Formula  Space group  Case  Method  Remark  Result
monoclinic Pd6SnBi2  Cm  Ga-on-Sn substitution, 1 out of 4  r2SCAN+SOC  doubtful: it includes the strain energy of another functional's geometry  energy of substitution 0.10 eV
Nb2WMo  Fm-3m  (110) surface, 4.5 Å film  PBEsol  -  DOS near E_F (about ±0.2 eV) 1.496 states/eV per atom
trigonal Nb3V8Al  P3m1  Ti-on-vanadium substitution (site 2 of 4), 1 out of 24  r2SCAN  -  unit-cell parameter a 5.008 Å; c lattice constant 8.248 Å; average distance from the dopant site to its 6 nearest neighbors 2.580 Å; volumetric strain based on volume per atom 0.613 %
Mg2YCu2Ge2  R-3m  (11-20) surface, 6.3 Å film  LDA  doubtful: the cells may differ in a second way, such as a distortion that only some of them made, so their differences needn't come from the stated change  work function Φ 4.40 eV